First-principles data

Task: estimate the RPBE result for L12 Ir3V (remark: not checked against measurements).
Answer: electron-phonon coupling constant λ 0.293, transport electron-phonon coupling constant λ_tr 0.315 and logarithmic average phonon energy ω_log 17.8 meV

Q: What does HSE06 ΔSCF give for a Si atom (bonded to 4 O at 1.61 to 1.65 Å; 2.8 Å from the defect's centre; 1.8 Å into the amorphous SiO2 from the interface) at interstitial H (charge -1; 2.3 Å into the amorphous SiO2 from the interface) in a stack of amorphous HfO2/amorphous SiO2 heterostructure (remark: atoms' shifts narrowly missed their lab check; one small model of the interface; the frozen core made Si's shifts 12% too large in test molecules)?
A: The core-level Si 2p binding-energy shift (relative to the mean line inside the amorphous SiO2 without the defect) is -1.06 eV.

Task: estimate the PBE0-D3(BJ)/SMD//B3LYP-D4 result for the aqueous cleavage of the Si-O bond of Si(OSiH3)2(CH3)-OSiH3 (a cluster model of a low-k organosilicate) by F⁻ (3 further explicit waters, etchant at 1 mol/L, associative path) (remark: this method missed its lab check; the change with temperature is unreliable).
Answer: log10 of the Eyring rate per bond in s⁻¹ (80 °C, 1 mol/L of etchant) -1.7

Task: estimate the r2SCAN-D4//ωB97X-D3(BJ) result for the gas-phase ion-pair formation e⁻ + Mo(cod)(CO) → Mo(cod)⁻ + CO⁺ + e⁻ (cod: 1,5-cyclooctadiene) (remark: not checked against measurements; a ground state's spin is unsure).
Answer: thermochemical threshold energy at 0 K 14.98 eV

Task: estimate the scalar-relativistic r2SCAN result for a pair of neutral N atoms in vacuum (lowest state identified, spin-unrestricted SCF).
Answer: net number of unpaired spins (0.05 Å apart) 2, net number of unpaired spins (0.07 Å apart) 0.00, net number of unpaired spins (0.1 Å apart) 0.00, net number of unpaired spins (0.125 Å apart) 0.00, net number of unpaired spins (0.15 Å apart) 0.00 and net number of unpaired spins (0.2 Å apart) 0.00

Q: What does RPBE//r2SCAN+rVV10 give for the etch step (*O)2SiF2 + CF2(g) → (*O)SiF2-CF2-*O (CF2 inserting into the Si-O back bond; once the site has reacted with 1 HF) on fluorine-covered α-cristobalite SiO2(101) at 4.9 F atoms/nm² (supercell cross-section 1.63 nm²) (remark: not checked against measurements)?
A: The adsorption energy before reaction (negative if bound) is 0.09 eV, the reaction energy (from the separated reactants to the product) is -0.17 eV and the reaction energy (from the separated reactants to the product, at the best site found) is -0.25 eV.

Task: estimate the ωB97M-V/SMD//B3LYP-D4 result for aqueous-phase SiCl(OH)2-Cl (unreacted, with the bond to be attacked shown as a dash).
Answer: Si-Cl Wiberg bond order (bond to the leaving group) 0.86, intrinsic atomic orbital charge on the central Si 1.62 e, intrinsic atomic orbital charge on the leaving Cl -0.35 e, HOMO energy -11.418 eV and LUMO energy (may be a diffuse state) 0.507 eV

Q: What does LAK on r2SCAN geometries give for an O atom (bonded to 2 In and 1 Ga at 1.90 to 2.10 Å) in a-InGaZnO (In:Ga:Zn = 2:2:1) (defect-free quenched configuration #5) (remark: such values missed their lab check; a learned potential made the glass)?
A: The quadrupole coupling C_Q of ¹⁷O is 4.51 MHz.

Q: What does transition-state theory on r2SCAN+rVV10 give for the reaction Si-H* + TiI4 → Si-TiI3* + HI on H/Si(100)-(2×1) at one H per dimer atom (supercell area 1.18 nm², p_gas = 10 Pa) (remark: this method missed its lab check on sticking probabilities; with estimated vibrations)?
A: The log10 of the prefactor of the reaction from the adsorbed state in s⁻¹ (250 °C) is 12.2 and the log10 of the rate constant of the reaction from the adsorbed state in s⁻¹ (250 °C) is -3.8.

Q: What does rev-vdW-DF2 give for the reaction CH3CH(CH3)OH* → CH3CH(CH3)O* + H* on N/Ti-terminated TiN(100) (remark: this method missed its lab check)?
A: The activation barrier from the adsorbed reactant is 0.38 eV and the energy of the transition state relative to the gas-phase reactant is -0.45 eV.

Task: estimate the PBEsol ΔSCF on r2SCAN geometries result for the vacancy-F pair (V(Zn)–F(O)) in zinc oxide (charge -1, atom: Zn with 3 O at 1.93 to 1.95 Å and 1 F at 2.04 Å, 2.0 Å from the defect) (remark: such values missed their lab check, which had only other elements).
Answer: core-level Zn 2p binding-energy shift (relative to the perfect crystal) 0.13 eV

Task: estimate the r2SCAN+rVV10 result for butyltrihydroxysilane adsorbed on bare Cu(111) (0.88 nm² cell) (remark: crowded by its periodic images).
Answer: shortest distance from the molecule's O to the surface's Cu 2.18 Å and net Bader charge of the adsorbed molecule -0.07 e

Q: What does LDA on r2SCAN+rVV10 geometries give for (0001)-oriented wurtzite Al0.67Sc0.33N between short-circuited titanium-terminated TiN(111) electrodes (8 cation planes thick, ordered alloy with zigzag chains of the rarer cation, rock-salt TiN strained to fit the film, single domain, with 1/3 N added for each outermost cation at its top interface, polarized away from the top interface) (remark: not checked against measurements; the electrode is strained by up to 5.6%; an interface reacted; carriers spilled into the film in r2SCAN+rVV10, so barriers and fields reflect a pinned band edge, not the interface)?
A: The out-of-plane electric field in the film (negative if it opposes the polarization) is 11.1 MV/cm.

Q: What does r2SCAN+rVV10 give for a vacuum-separated HfO2 (100) slab containing 6 cation planes and constructed from the non-centrosymmetric orthorhombic structure (space group Pca2_1) (polar axis c, 1×2 cell, bare, doped with 1 Al for Hf and 1 interstitial H per 51 Å² cell, dopants in the middle layers) (remark: not checked against measurements; the doped film is only metastable)?
A: The mean effective coordination number of Al is 6.0, the mean bond length of Al is 1.931 Å, the mean Bader charge of Al is 2.52 e, the shortest distance from Al to H is 2.24 Å and the mean change in the bond vectors far from the dopants is 0.04 Å.

Task: estimate the PBEsol on rescaled r2SCAN geometries result for interstitial B diffusion in tungsten (#229) (remark: the same calculation in r2SCAN missed its lab check on diffusivities).
Answer: migration barrier for diffusion in three dimensions (without zero-point energy) 1.64 eV and migration barrier for diffusion in three dimensions (with zero-point energy from r2SCAN) 1.60 eV

Task: estimate the HSE06 on r2SCAN+rVV10 geometries result for monoclinic (P21/c) ZrO2 with Ge on 6.25% of the cation sites, with the dopants filling adjacent cation planes in turn, normal to the polar phase's c axis (stress-free, Zr30Ge2O64 cell) (remark: not checked against measurements).
Answer: calculated band gap (counting any defect levels) 5.13 eV

Q: What does PBE0-D3(BJ)/SMD//B3LYP-D4 give for the reaction of H3PO4 with Hf(OH)3(OHf(OH)3) in aqueous solution to form P(O)(OH)2(OHf(OH)3) and Hf(OH)4 (1 molar in pure water, molecules treated as undissociated, explicit solvent omitted) (remark: checked against only a few measurements)?
A: The Gibbs energy of reaction at 25 °C is -20.7 kJ/mol.

Task: estimate the HSE06-D3(BJ)//r2SCAN+rVV10 result for the etch step *Al + *NH2 + HI(g) → *Al-I + NH3(g) (HI turning NH2 into NH3) on AlN(0001) surface with three quarters of its outermost Al atoms capped by NH2 and the remainder by NH3 (supercell cross-section 1.00 nm²) (remark: not checked against measurements; a better way to the gas may need less; other bonds change too; the polar slab has an unscreened field).
Answer: desorption energy of the gaseous product 1.92 eV

Task: estimate the r2SCAN with half a core hole result for an O atom (of a hydroxyl; neighbours In at 2.19 Å (which has 6 O), In at 2.20 Å (5 O), In at 2.29 Å (5 O); H at 0.997 Å; 1.0 Å from the defect) at interstitial H (charge +1; as a hydroxyl; nearest metals In at 2.5 Å, In at 2.7 Å, In at 2.7 Å, Zn at 2.7 Å and Ga at 2.7 Å) in amorphous InGaZnO4 (cooled at 3 K/ps) (1 eV broadening, energy scale calibrated to ZnO's measured peak) (remark: not checked against measurements; a learned potential made the glass).
Answer: peak cross-section of the O K-edge absorption (1st of 2 peaks) 1.04 Mb and peak cross-section of the O K-edge absorption (2nd of 2 peaks) 1.98 Mb

Q: What does PW6B95-D3(BJ)//ωB97X-D3(BJ) give for the MoO2(C2H5)Cl···Al(C2H5)2Cl product complex formed by gas-phase ligand exchange between MoO2Cl2 and Al(C2H5)3 (singlet state) (remark: not checked against measurements)?
A: The enthalpy at 298 K relative to the separated reactants is -180.8 kJ/mol.

Q: What does collision-limit rate theory on ωB97M-V//ωB97X-D3(BJ) give for the gas-phase ligand-exchange reaction ScCl3 + Al(CH3)3 → Sc(CH3)Cl2 + Al(CH3)2Cl (remark: not checked against measurements; no saddle was found, and the real rate may be far lower; the pair may be trapped as a complex)?
A: The log10 of an upper bound on the reaction probability per collision (100 °C, high-pressure limit) is -4.4, the log10 of an upper bound on the reaction probability per collision (200 °C, high-pressure limit) is -3.2, the log10 of an upper bound on the reaction probability per collision (300 °C, high-pressure limit) is -2.4 and the log10 of an upper bound on the reaction probability per collision (400 °C, high-pressure limit) is -1.8.

Task: estimate the r2SCAN+rVV10 on rescaled r2SCAN geometries result for hydrogen trapped by the tungsten vacancy in tungsten carbide (#187) (remark: not checked against measurements).
Answer: log10 of the vacancies per host atom needed to trap half of the H (100 °C) -13.6, log10 of the vacancies per host atom needed to trap half of the H (400 °C) -8.0 and log10 of the vacancies per host atom needed to trap half of the H (800 °C) -5.4

Q: What does B2GP-PLYP-D3(BJ)//ωB97X-D3(BJ) give for the gas-phase dissociative ionization e⁻ + RhCp(py) → Rh(py)⁺ (rearranged) + Cp + 2 e⁻ (py: pyridine) (remark: not checked against measurements)?
A: The thermochemical threshold energy at 0 K is 10.43 eV.

Task: estimate the optB88-vdW//rev-vdW-DF2 result for scission of surface-bound CHCO into surface-bound CH and CO on Mo(111) (remark: not checked against measurements).
Answer: reaction energy (each species adsorbed separately) 0.22 eV

Task: estimate the r2SCAN+rVV10 result for the reaction [C6H5N]H* + Hf(NMe2)4 → [C6H5N]Hf(NMe2)3* + HNMe2 (Hf(NMe2)4 = tetrakis(dimethylamido)hafnium) at a full inhibitor layer of aniline (bound by aniline + OH* → C6H6N* + H2O; 4.2 per nm²), less one molecule per cell, on amorphous HfO2 with 6.7×10¹⁴ OH/cm² (simulation cell cross-section 1.19 nm²) (remark: not checked against measurements; one patch of a glass that a learned potential made).
Answer: transition-state energy (relative to the separated reactants) 0.45 eV, activation barrier (from the adsorbed state) 1.38 eV, reaction energy (from the separated reactants to the adsorbed products) -0.03 eV and reaction energy (from the separated reactants to the separated products) -0.10 eV

Task: estimate the r2SCAN+rVV10 result for atomic O adsorbed on diamond(100)-(2×1), with one H on each dimer atom (coverage 0.99 per nm², reacted: OH (with H from the surface, on C)).
Answer: shortest bond from adsorbate O to surface C 1.42 Å and shortest bond from adsorbate O to surface H 0.96 Å

Q: What does HSE06 on r2SCAN geometries give for an O atom (bonded to 3 In and 1 Ga; 3.48 Å from the defect) at an O vacancy (charge 0; the missing O was bonded to 3 In; nearest metals In at 1.9 Å, In at 2.0 Å, In at 2.3 Å, In at 3.5 Å and In at 3.8 Å) in a-InGaZnO (In:Ga:Zn = 10:1:1) (remark: such values missed their lab check; a learned potential made the glass; it may ionize in a larger cell; the sign means little, as η is near 1)?
A: The quadrupole coupling C_Q of ¹⁷O is -1.95 MHz.

Q: What does B2GP-PLYP-D3(BJ)//ωB97X-D3(BJ) give for the gas-phase ion-pair dissociation e⁻ + COS → CS⁺ + O⁻ + e⁻ (remark: not checked against measurements; spin-contaminated)?
A: The thermochemical threshold energy at 0 K is 17.04 eV.

Task: estimate the PBEsol on r2SCAN+rVV10 geometries result for a vacuum-separated ZrO2 (110) slab containing 8 cation planes and constructed from the non-centrosymmetric orthorhombic structure (space group Pca2_1) (polar axis along c, 1 HCl adsorbed on each surface per 37 Å² cell) (remark: not checked against measurements; sensitive to the arrangement of H).
Answer: magnitude of the difference between its faces' vacuum levels 0.00 eV

Q: What does r2SCAN + T-matrix and Boltzmann transport give for Li at the In position (Li(In)) in indium arsenide (charge state -2, free-carrier scattering neglected, defect concentration 1 × 10²⁰ cm⁻³) (remark: this method missed its lab check on dopants that give free carriers; the defect's scattering is probably a little low; the change in the bonds probably reaches beyond the atoms calculated; the host's gap nearly or wholly closes in this functional)?
A: The lattice thermal conductivity at 300 K (free paths limited by boundaries to 20 nm) is 2.49 W/(m K), the lattice thermal conductivity at 300 K (free paths limited by boundaries to 100 nm) is 4.57 W/(m K) and the lattice thermal conductivity at 300 K (free paths limited by boundaries to 1000 nm) is 8.16 W/(m K).

Q: What does r2SCAN + a Boltzmann size-effect model give for Re3N (P-6m2) ((10-11) top surface, current in that plane and perpendicular to [-12-10], single crystal with fully diffuse surfaces) (remark: not checked against measurements; its bulk resistivity comes from a calculation that missed its lab check)?
A: The square-wire resistivity at 295 K (5 nm wide) is 21.2 μΩ cm, the square-wire resistivity at 295 K (10 nm wide) is 16.2 μΩ cm and the square-wire resistivity at 295 K (20 nm wide) is 13.7 μΩ cm.

Q: What does r2SCAN+rVV10 give for Ho-doped m-Hf0.5Zr0.5O2 (P21/c), 6.25 cat% Ho, with 1.56% compensating O vacancies (unstressed, disorder represented by a single Hf15Zr15Ho2O63 quasirandom cell)?
A: The effective coordination number of Ho is 6.8, the mean bond length of Ho is 2.268 Å, the effective coordination number of Hf is 6.6, the mean bond length of Hf is 2.123 Å, the effective coordination number of Zr is 6.6 and the mean bond length of Zr is 2.138 Å.